Computed values

S3SeSn2 (Cm), two-dimensional (2D) nanosheet, 2L
functional: PBE+D3(BJ)
E_vac − E_VBM: 6.21 eV

HfI2N2Zr (R3m), two-dimensional (2D) nanosheet, 2L
functional: LDA
remark: doubtful
EA: 4.37 eV

CoFePd (I4mm), (100)-oriented surface, 5.6-Å-thick slab
functional: PBE
density of states within about 0.2 eV of the Fermi energy: 0.832 states/eV per atom
degree of spin polarisation around E_F: -57.41 %
largest atomic spin magnetic moment: 2.981 μ_B

NbAs2 (niobium diarsenide) (C2/m), (100)-oriented surface, 4.1-Å-thick slab
functional: PET-OMat-S+D3(BJ) (machine-learned potential)
surface energy σ: 1.40 J m-2